| formula | system | theory | remark | result |
|---|---|---|---|---|
| N in place of O at the 180° domain wall on (010) in polar orthorhombic (Pca21) Hf0.5Zr0.5O2 | with the tetragonal pattern kept and the polar layers in register, cations ordered in planes that alternate along c, at +1% biaxial strain across the polar axis, charge -1, defect at (0.25, 0.75, 0.25) of the non-polar parent's cell, 3-fold O site, one defect per 53 Å² of wall | PBEsol on r2SCAN+rVV10 geometries | not checked against measurements; the wall slides freely from some places; the wall is held partway through a step, so it depends on the defects' spacing; uncorrected for its images' field, which can attract the wall | binding energy between defect and domain wall, E$_{b}$ > 0 for attraction 0.160 eV |
| Ti substituting for Zr at the 180° domain wall on (010) in ferroelectric orthorhombic (Pca2_1) ZrO$_{2}$ | same tetragonal distortion in both domains, no polar-layer offset, q = 0, defect at nonpolar parent coordinates (0, 0, 0), 54 Å² of DW per defect | PBEsol on r2SCAN+rVV10 geometries | not checked against measurements | binding energy between defect and domain wall, E$_{b}$ > 0 for attraction 0.135 eV; abs(E$_{domain}$ 1 − E$_{domain}$ 2) of the defect 0.000 eV |
| N substituting for O at the 180° domain wall on (010) in ferroelectric orthorhombic (Pca2_1) HfO$_{2}$ | with the tetragonal pattern reversed and the polar layers in register, which is locally Pbca, at +1% biaxial strain across the polar axis, charge -1, defect at (0.25, 0.75, 0.25) of the non-polar parent's cell, 3-fold O site, one defect per 53 Å² of wall | LDA on r2SCAN+rVV10 geometries | not checked against measurements; uncorrected for its images' field, which can attract the wall | binding energy between defect and domain wall, E$_{b}$ > 0 for attraction 0.052 eV; abs(E$_{domain}$ 1 − E$_{domain}$ 2) of the defect 0.001 eV |
| Si substituting for Al at the 180° domain wall on (21$\bar{3}$0) in wurtzite AlN | IDB* wall with one kink per 2.5 unit cells, moving by kink propagation, q = +1, wall area per defect 123 Å² | PBEsol on r2SCAN+rVV10 geometries | not checked against measurements; uncorrected for its images' field, which can attract the wall | binding energy between defect and domain wall, E$_{b}$ > 0 for attraction 0.095 eV; abs(E$_{domain}$ 1 − E$_{domain}$ 2) of the defect 0.000 eV |
| F in place of O at the 180° domain wall on (11-20) in R3c LiNbO3 | the Y wall, charge +1, defect at (0.625, 0.875, 0.25) of the non-polar parent's rhombohedral cell, one defect per 82 Å² of wall | r2SCAN on r2SCAN+rVV10 geometries | not checked against measurements; uncorrected for its images' field, which can attract the wall | binding energy between defect and domain wall, E$_{b}$ > 0 for attraction 0.213 eV; abs(E$_{domain}$ 1 − E$_{domain}$ 2) of the defect 0.020 eV |
| a vacancy of O at the 180° domain wall on (010) in polar orthorhombic (Pca21) HfO2 | with the tetragonal pattern kept and the polar layers in register, charge 0, defect at (0.25, 0.75, 0.25) of the non-polar parent's cell, 3-fold O site, one defect per 53 Å² of wall | LDA on r2SCAN+rVV10 geometries | not checked against measurements | binding energy between defect and domain wall, E$_{b}$ > 0 for attraction 0.056 eV; abs(E$_{domain}$ 1 − E$_{domain}$ 2) of the defect 0.001 eV |
| Mg substituting for Al at the 180° domain wall on (10$\bar{1}$0) in wurtzite AlN | IDB* (zigzag) domain wall, total defect charge q = -1, one per 185 Å² of wall area | HSE06 on r2SCAN+rVV10 geometries | not checked against measurements; uncorrected for its images' field, which can attract the wall | binding energy between defect and domain wall, E$_{b}$ > 0 for attraction 0.083 eV; abs(E$_{domain}$ 1 − E$_{domain}$ 2) of the defect 0.000 eV |
| H substituting for N at the 180° domain wall on (10$\bar{1}$0) in wurtzite AlN | IDB* (zigzag) domain wall, total defect charge q = +2, one per 93 Å² of wall area | LDA on r2SCAN+rVV10 geometries | not checked against measurements; uncorrected for its images' field, which can attract the wall | binding energy between defect and domain wall, E$_{b}$ > 0 for attraction 0.520 eV; abs(E$_{domain}$ 1 − E$_{domain}$ 2) of the defect 0.000 eV |
| Gd replacing a host Hf atom at the head-to-tail 90° domain wall lying in the (011) plane of orthorhombic HfO$_{2}$ (Pca2_1, No. 29) | twin operation (a,c,b) swapping the b and c axes, q = -1, defect position (0, 0, 0) in the non-polar parent cell, wall area per defect 74 Å² | LDA on r2SCAN+rVV10 geometries | not checked against measurements; the periodic cell distorts the wall's potential step; the wall slides freely from some places; uncorrected for its images' field, which can attract the wall | binding energy between defect and domain wall, E$_{b}$ > 0 for attraction 0.048 eV |
| proton bound to O at the 180° domain wall on (11-20) in R3c LiTaO3 | on the Y wall with the defect in charge state +1 at (0.625, 0.875, 0.25) of the paraelectric parent's rhombohedral cell, one defect every 81 Å² of wall | LDA on r2SCAN+rVV10 geometries | not checked against measurements; the defect changes its form as the wall passes; uncorrected for its images' field, which can attract the wall | binding energy between defect and domain wall, E$_{b}$ > 0 for attraction 0.094 eV; abs(E$_{domain}$ 1 − E$_{domain}$ 2) of the defect 0.017 eV |
| La substituting for Hf at the 180° domain wall on (010) in ferroelectric orthorhombic (Pca2_1) HfO$_{2}$ | sign-flipped tetragonal distortion, zero polar-layer shift, Pbca-like at the wall, q = -1, defect at x = 0, y = 0, z = 0 of the nonpolar parent cell, areal density 1/(53 Å²) on the wall | r2SCAN on r2SCAN+rVV10 geometries | not checked against measurements; uncorrected for its images' field, which can attract the wall | binding energy between defect and domain wall, E$_{b}$ > 0 for attraction 0.082 eV; abs(E$_{domain}$ 1 − E$_{domain}$ 2) of the defect 0.001 eV |
| Y_Zr–V_O pair at the 180° (010) DW in polar o-phase ZrO$_{2}$ (Pca2_1) | wall conserving the tetragonal pattern and polar-layer registry, q = +1 complex involving a 3-coordinate O site, at (0, 0, 0) and (-0.25, -0.25, -0.25) in the paraelectric parent cell, one per 54 Å² of wall | r2SCAN on r2SCAN+rVV10 geometries | not checked against measurements; the defect's form is only metastable; the wall slides freely from some places; uncorrected for its images' field, which can attract the wall | binding energy between defect and domain wall, E$_{b}$ > 0 for attraction 1.112 eV |
| Al substituting for Hf at the 180° domain wall on (010) in ferroelectric orthorhombic (Pca2_1) HfO$_{2}$ | with the tetragonal pattern reversed and the polar layers in register, which is locally Pbca, at +1% biaxial strain across the polar axis, charge -1, defect at (0, 0, 0) of the non-polar parent's cell, one defect per 53 Å² of wall | HSE06 on r2SCAN+rVV10 geometries | not checked against measurements; uncorrected for its images' field, which can attract the wall | binding energy between defect and domain wall, E$_{b}$ > 0 for attraction 0.001 eV; abs(E$_{domain}$ 1 − E$_{domain}$ 2) of the defect 0.001 eV |
| La_Zr–V_O pair at the 180° (100) DW in polar o-phase ZrO$_{2}$ (Pca2_1) | with the tetragonal pattern reversed and the polar layers in register, charge +1, defect at (0, 0, 0) and (0.25, -0.25, -0.25) of the non-polar parent's cell, 3-fold O site, one defect per 51 Å² of wall | r2SCAN on r2SCAN+rVV10 geometries | not checked against measurements; the wall slides freely from some places; the wall is held partway through a step, so it depends on the defects' spacing; uncorrected for its images' field, which can attract the wall | binding energy between defect and domain wall, E$_{b}$ > 0 for attraction 0.867 eV |
| Y_Hf–V_O pair at the 180° (010) DW in polar o-phase HfO$_{2}$ (Pca2_1) | tetragonal mode flipped at the wall with zero polar-layer shift (local Pbca stacking), total defect charge +1, sites (0, 0, 0) and (0.25, -0.25, 0.25) of the nonpolar prototype cell, 3-fold O site, areal pair density 1/(53 Å²) | r2SCAN+rVV10 | not checked against measurements; uncorrected for its images' field, which can attract the wall | binding energy between defect and domain wall, E$_{b}$ > 0 for attraction -0.031 eV; abs(E$_{domain}$ 1 − E$_{domain}$ 2) of the defect 0.236 eV |
| Ge substituting for Zr at the 180° domain wall on (010) in ferroelectric orthorhombic (Pca2_1) ZrO$_{2}$ | same tetragonal distortion in both domains, no polar-layer offset, q = 0, defect at nonpolar parent coordinates (0, 0, 0), 54 Å² of DW per defect | HSE06 on r2SCAN+rVV10 geometries | not checked against measurements; the wall slides freely from some places | binding energy between defect and domain wall, E$_{b}$ > 0 for attraction 0.662 eV |
| V_N at a (21$\bar{3}$0) 180° domain wall in wurtzite GaN | IDB* wall with one kink per 2.5 unit cells, moving by kink propagation, q = +1, wall area per defect 87 Å² | PBEsol on r2SCAN+rVV10 geometries | not checked against measurements; uncorrected for its images' field, which can attract the wall | binding energy between defect and domain wall, E$_{b}$ > 0 for attraction 0.286 eV; abs(E$_{domain}$ 1 − E$_{domain}$ 2) of the defect 0.001 eV |
| Ta substituting for Hf at the 180° domain wall on (010) in ferroelectric orthorhombic (Pca2_1) HfO$_{2}$ | sign-flipped tetragonal distortion, zero polar-layer shift, Pbca-like at the wall, q = +1, defect at x = 0, y = 0, z = 0 of the nonpolar parent cell, areal density 1/(53 Å²) on the wall | PBEsol on r2SCAN+rVV10 geometries | not checked against measurements; uncorrected for its images' field, which can attract the wall | binding energy between defect and domain wall, E$_{b}$ > 0 for attraction -0.005 eV; abs(E$_{domain}$ 1 − E$_{domain}$ 2) of the defect 0.000 eV |
| Ta_Ti at the 180° domain wall parallel to (100) in the tetragonal phase of BaTiO$_{3}$ | a and b fixed to the SrTiO$_{3}$ lattice, q = +1, defect site (0.5, 0.5, 0.5) in the paraelectric reference cell, 65 Å² of wall per defect | HSE06 on r2SCAN+rVV10 geometries | not checked against measurements; uncorrected for its images' field, which can attract the wall | binding energy between defect and domain wall, E$_{b}$ > 0 for attraction 0.006 eV; abs(E$_{domain}$ 1 − E$_{domain}$ 2) of the defect 0.000 eV |
| Y substituting for Hf at the 180° domain wall on (010) in ferroelectric orthorhombic (Pca2_1) Hf$_{0.5}$Zr$_{0.5}$O$_{2}$ | wall: locally Pbca with tetragonal pattern reversed and polar layers in register, cation order: alternating planes along c, charge: -1, defect position: (0, 0, 0) in nonpolar parent cell, wall area per defect: 53 Å² | r2SCAN+rVV10 | not checked against measurements; uncorrected for its images' field, which can attract the wall | binding energy between defect and domain wall, E$_{b}$ > 0 for attraction 0.042 eV; abs(E$_{domain}$ 1 − E$_{domain}$ 2) of the defect 0.000 eV |
| Ca in place of Hf at the 180° domain wall on (010) in polar orthorhombic (Pca21) Hf0.5Zr0.5O2 | with the tetragonal pattern reversed and the polar layers in register, which is locally Pbca, cations ordered in planes that alternate along c, charge -2, defect at (0, 0, 0) of the non-polar parent's cell, one defect per 53 Å² of wall | r2SCAN on r2SCAN+rVV10 geometries | not checked against measurements; uncorrected for its images' field, which can attract the wall | binding energy between defect and domain wall, E$_{b}$ > 0 for attraction 0.073 eV; abs(E$_{domain}$ 1 − E$_{domain}$ 2) of the defect 0.000 eV |
| Zr substituting for Hf at the 180° domain wall on (010) in ferroelectric orthorhombic (Pca2_1) Hf$_{0.5}$Zr$_{0.5}$O$_{2}$ | with the tetragonal pattern reversed and the polar layers in register, which is locally Pbca, cations ordered in planes that alternate along c, at +1% biaxial strain across the polar axis, charge 0, defect at (0, 0, 0) of the non-polar parent's cell, one defect per 53 Å² of wall | r2SCAN+rVV10 | not checked against measurements | binding energy between defect and domain wall, E$_{b}$ > 0 for attraction 0.002 eV; abs(E$_{domain}$ 1 − E$_{domain}$ 2) of the defect 0.000 eV |
| silicon replacing aluminum paired with carbon replacing nitrogen at the 180-degree domain wall on (21$\bar{3}$0) in wurtzite AlN | stepped IDB* (a kink each 2½ cells), propagating through movement of those kinks, net defect charge 0, defect coordinates (0.333, 0.667, 0) and (0.333, 0.667, -0.5) referred to the cell of the nonpolar parent phase, one defect in each 82 Å² of wall | LDA on r2SCAN+rVV10 geometries | not checked against measurements | binding energy between defect and domain wall, E$_{b}$ > 0 for attraction 0.103 eV; abs(E$_{domain}$ 1 − E$_{domain}$ 2) of the defect 0.718 eV |
| Sc in place of Al paired with O in place of N at the 180° domain wall on (10-10) in wurtzite AlN | the zigzag inversion boundary IDB*, charge +1, defect at (0.333, 0.667, 0) and (0.333, 0.667, 0.5) of the non-polar parent's cell, one defect per 93 Å² of wall | PBEsol on r2SCAN+rVV10 geometries | not checked against measurements; uncorrected for its images' field, which can attract the wall | binding energy between defect and domain wall, E$_{b}$ > 0 for attraction 0.139 eV; abs(E$_{domain}$ 1 − E$_{domain}$ 2) of the defect 0.257 eV |